Computed values

Within DFT (r2SCAN), niobium in place of an ruthenium atom in amorphous Ru$_{72}$B$_{28}$ (mean of the per-site values) (remark: this method missed its lab check; a learned potential made the glass; some hops differ from the host atom's; only 2 sites gave a value; sites were chosen for an easy hop of the host's atom) is found to have an activation energy of the vacancy hop relative to Ru's own (barrier difference less binding) of -0.63 eV.
Nb on Ru's site in amorphous Ru80P20 (mean over sites) was studied in RPBE on r2SCAN geometries (remark: the same calculation in r2SCAN missed its lab check; a learned potential made the glass; sites were chosen for an easy hop of the host's atom), where its activation energy of the vacancy hop relative to Ru's own (barrier difference less binding) equals -0.68 eV.